First-principles data

Within optB86b-vdW, a bilayer of HfSSe (Se-Hf-S from the bottom) on GaSe in AbbA BaC stacking (sites lettered from the bottom, anions in capitals, strained to a common lattice) (remark: not checked against measurements) is found to have an electrostatic potential offset between vacuum plateaus (top minus bottom) of 26.3 mV, a wavenumber of the rigid-layer shear mode of 11.2 cm⁻¹ and a rigid-layer breathing mode frequency of 26.6 cm⁻¹.
Within rev-vdW-DF2, a bilayer of α-In2Se3-type Al2Se3 (fourfold side down) in AbBcA BcCaB stacking (site letters run upward through the stack, cations lowercase and anions uppercase) (remark: not checked against measurements; rough, as the gap is nearly or fully closed) is found to have an electrostatic potential offset between vacuum plateaus (top minus bottom) of -3304.0 mV, a wavenumber of the rigid-layer shear mode of 14.4 cm⁻¹ and a rigid-layer breathing mode frequency of 25.9 cm⁻¹.
Within rev-vdW-DF2, the AbC BcA stacking configuration of the parallel MgCl2-on-PtSe2 bilayer (anion positions in capital letters, lowest plane first, strained to remove the lattice mismatch) (remark: not checked against measurements) is found to have an electrostatic potential offset between vacuum plateaus (top minus bottom) of 153.5 mV, a wavenumber of the rigid-layer shear mode of 16.9 cm⁻¹ and a rigid-layer breathing mode frequency of 34.3 cm⁻¹.
Within optB86b-vdW, a bilayer of GaSe-type Ga2SSe (Se-Ga-Ga-S from the bottom) on PtSe2 in AbC CbbC stacking (anion positions in capital letters, lowest plane first, strained to remove the lattice mismatch) (remark: not checked against measurements) is found to have an electrostatic potential offset between vacuum plateaus (top minus bottom) of -177.2 mV.
ZrSSe (Se-Zr-S from the top) on SnS2 halfway between AbC AbC and AbC BcA stacking (anion positions in capital letters, lowest plane first, strained to remove the lattice mismatch) was studied in HSE06-D3(BJ) on r2SCAN+rVV10 geometries (remark: not checked against measurements), where its electrostatic potential offset between vacuum plateaus (top minus bottom) equals -24.5 mV.
Within optB86b-vdW, a bilayer of PtSSe (Se-Pt-S from the bottom) on HfS2 in AbC AbC stacking (sites lettered from the bottom, anions in capitals, strained to a common lattice) (remark: not checked against measurements) is found to have an electrostatic potential offset between vacuum plateaus (top minus bottom) of -713.7 mV, a wavenumber of the rigid-layer shear mode of 17.1 cm⁻¹ and a rigid-layer breathing mode frequency of 28.7 cm⁻¹.
Within optB86b-vdW, a bilayer of GaSe-type Ga2SSe (Se-Ga-Ga-S from the bottom) on GaSe midway between AbbA BccB and AbbA CaaC stacking (anion positions in capital letters, lowest plane first, strained to remove the lattice mismatch) (remark: not checked against measurements) is found to have an electrostatic potential offset between vacuum plateaus (top minus bottom) of -264.3 mV.
Within optB86b-vdW, a bilayer of SnSSe (Se-Sn-S from the bottom) on SnSe2 in AbC BaC stacking (sites lettered from the bottom, anions in capitals, strained to a common lattice) (remark: not checked against measurements) is found to have an electrostatic potential offset between vacuum plateaus (top minus bottom) of -354.5 mV, a wavenumber of the rigid-layer shear mode of 18.0 cm⁻¹ and a rigid-layer breathing mode frequency of 27.8 cm⁻¹.
the SnSSe-on-GaSe heterobilayer in the AbbA BcA stacking, SnSSe planes S-Sn-Se bottom to top (anion positions in capital letters, lowest plane first, strained to remove the lattice mismatch) was studied in optB86b-vdW (remark: not checked against measurements), where its electrostatic potential offset between vacuum plateaus (top minus bottom) equals 152.0 mV, its wavenumber of the rigid-layer shear mode equals 16.4 cm⁻¹ and its rigid-layer breathing mode frequency equals 27.8 cm⁻¹.